Simulation summary

## Pd
WC results
remark: doubtful
average DOS within approximately ±0.4 eV of the Fermi level: 1.676 states/eV per atom

## triclinic TiHf2NbC4 [P-1], N-on-C substitution (N(C)) (next to 3 Hf, 1 Nb and 2 Ti), sublattice concentration 1/16
PBEsol results
average DOS within approximately ±0.4 eV of the Fermi level: 0.249 states/eV per atom

## hexagonal Ti2MoCN2 [P-6m2], S-on-N substitution (S(N)), sublattice concentration 1/8
PBEsol results
average DOS within approximately ±0.4 eV of the Fermi level: 0.559 states/eV per atom

## Ti3PtSi4 [Pm], Al substituting for Si (site 2 of 4), 6.25% Al
PBE results
average DOS within approximately ±0.4 eV of the Fermi level: 0.586 states/eV per atom